Compound & Symmetry & System & Theory & Remark & Strongest solute–vacancy binding energy among neighboring sites [eV] \\
\hline
MoP & P-6m2 & dilute Sb solute & r²SCAN & it replaces P & 1.07 \\
NbO & Pm-3m & dilute Sn solute & r²SCAN & it replaces Nb & 1.32 \\